Computed values

Formula  Space group  System  Method  Remark  Result
Ca4Ag4BiSb3  Pm  -  r2SCAN meta-GGA  -  mean distance from Sb to its 9 nearest neighbours 3.088 Å; mean distance from Bi to its 9 nearest neighbours 3.134 Å
ZrBi3Ag3S8  R-3m, rhombohedral  Ag_Bi^0, 30 atoms per supercell  DFT (PBEsol)  -  mean outward shift of the defect site's first shell of neighbours -0.090 Å; largest shift of a host atom 0.610 Å
Mo2STe3  P3m1, trigonal  V_Te^0 (site 3 of 3), 24 atoms per supercell  HSE06 hybrid DFT  -  calculated widest gap near the Fermi level 0.522 eV; calculated gap between filled and empty levels 0.522 eV
Pd3ScMg2  P4/mmm, tetragonal  V_Mg^0, 48-atom cell, chemical potentials of the pure elements  HSE06 hybrid DFT  doubtful: it includes the strain energy of another functional's geometry  formation energy 2.2 eV
HgCdMgTe3 (010) surface  Cm, monoclinic  9.2 Å slab  DFT (PBEsol)  -  surface energy 0.3 J/m²
Sb10Se3  R-3m  neutral Sb vacancy (site 3 of 5), 52-atom cell, Sb-rich  rVV10  -  formation energy 1.8 eV
Al3InP3As  Pmm2, orthorhombic  P_In^0, 32 atoms per supercell  HISS  doubtful: the k-points may have missed a band edge, or a crossing of bands  calculated gap between filled and empty levels 0.539 eV
GaIn2P2Sb (010) surface  Cm, monoclinic  8.4 Å slab  optB88-vdW  -  electron affinity 4.0 eV
Pt5Te  C2/m  -  DFT (PBEsol)  -  formation energy 0.0 eV per atom
IrTiGe  Pnma, orthorhombic  -  r2SCAN+SOC  doubtful: it includes the strain energy of another functional's geometry  formation energy -0.8 eV per atom
VNa2KSe4  -  slab cut parallel to the (100) plane, thickness: approx. 11 Å, indexing: ordered cell, substitution: Te for outermost Se  DFT-LDA  -  electron affinity 4.9 eV
Rh4Cu5  I4/mmm  neutral N interstitial, 27-atom cell  r2SCAN meta-GGA  -  density of states within about 0.4 eV of the Fermi level 0.930 states/eV per atom
Al3CoRu2  P4/nmm, tetragonal  Al_Ru^0 (site 2 of 2), 24 atoms per supercell  r2SCAN meta-GGA  -  mean outward shift of the defect site's first shell of neighbours 0.103 Å; largest shift of a host atom 0.133 Å
Pb2HfTiO6  Cm  neutral Pb vacancy (site 1 of 2), 30-atom cell  HSE06 hybrid DFT  -  calculated widest gap near the Fermi level 3.869 eV; calculated gap between filled and empty levels 0.000 eV
AlB3P2As2  P3m1, trigonal  V_As^0 (4-fold site), 32 atoms per supercell  r2SCAN meta-GGA  -  mean outward shift of the defect site's first shell of neighbours -0.224 Å; largest shift of a host atom 0.356 Å
Sc4GeO8 (100) surface  C2/m, monoclinic  10.1 Å slab  HSE06 hybrid DFT  -  surface energy 1.2 J/m²
Sn4Ga2In5  C2/m, monoclinic  -  r2SCAN meta-GGA  -  density of states within about 0.4 eV of the Fermi level 0.439 states/eV per atom
chalcopyrite ZnGeAs2  -  Na_Zn, 1 out of 8  HSE06 hybrid DFT  doubtful: it includes the strain energy of another functional's geometry  substitution energy 1.8 eV
In2Al3As4Sb  I-4m2  Sn substituting for As (site 2 of 2), 1 in 12  r2SCAN meta-GGA  -  lattice constant a 4.210 Å; lattice constant c 30.18 Å; mean distance from the doped site to its 4 nearest neighbours 2.697 Å; change in volume per atom 1.822 %
AlHf3N  Cmcm, orthorhombic  -  OFR2  -  density of states within about 0.4 eV of the Fermi level 0.498 states/eV per atom
blue gold (In2Au)  -  Ge_In, 1 out of 16  OFR2  -  density of states within about 0.4 eV of the Fermi level 0.329 states/eV per atom
Mn2Cl2BrI  Cm, monoclinic  V_I^0, 24-atom cell, chemical potentials of the pure elements  HSE06 hybrid DFT  doubtful: it includes the strain energy of another functional's geometry  formation energy 2.9 eV
Co3Pt2Al  -  (110) film, about 8 Å thick ({110} on the underlying tetragonal axes)  DFT (PBEsol)  -  calculated band gap 0.0 eV
MnFeSi4  P4/mmm  Pb substituting for Si (next to 4 Mn and 1 Si), 1 in 36  r2SCAN+rVV10  doubtful  net spin moment of the cell 9.291 μB
Pt2Ir2La2P3  I-4m2, tetragonal  V_Pt^0, 36 atoms per supercell  HSE12  -  density of states within about 0.4 eV of the Fermi level 0.221 states/eV per atom
Cd3MgTe4  Pm, monoclinic  vanadium replacing Cd (site 3 of 3), 1 out of 12  DFT (PBEsol)  -  net spin moment of the cell 3 μB; largest spin moment on one atom 2.492 μB
L12 SnPt3  Pm-3m, cubic  Sb_Sn, 1 out of 8  DFT (PBEsol)  -  substitution energy 1.0 eV
MgCd3ZnTe5  R3m  (11-20) surface, 6.8 Å film  DFT-LDA  -  electron affinity 3.7 eV
Pt3Ba2 (110) surface  Cmce, orthorhombic  9.7 Å slab  BEEF-vdW  -  density of states within about 0.2 eV of the Fermi level 0.400 states/eV per atom
Al3In4Sb7  Cm, monoclinic  V_Sb^0 (site 3 of 7), 42-atom cell, chemical potentials of the pure elements  mBEEF  doubtful: it includes the strain energy of another functional's geometry  formation energy 3.7 eV
Ba2PdAu6Si  R-3m  (11-20) surface, 9.9 Å film  r2SCAN meta-GGA  -  surface energy 0.7 J/m²
BaInAs  Pnma  P substituting for As, 12.5% P  HISS  -  density of states within about 0.4 eV of the Fermi level 0.117 states/eV per atom